Q: What does PBEsol on HSE06 geometries give for a C_O center in β-Ga2O3 (space group C2/m, no. 12) (charge -1, spin 1/2, on the O site with 3 Ga at a mean 1.87 Å, about Cs symmetry, nucleus: Ga with 4 O at 1.84 to 1.85 Å, 3.36 Å from the atom with the most spin, mean of 2 alike) (remark: the sign means little, as η is near 1)?
A: The C_Q(⁶⁹Ga) is -12.2 MHz.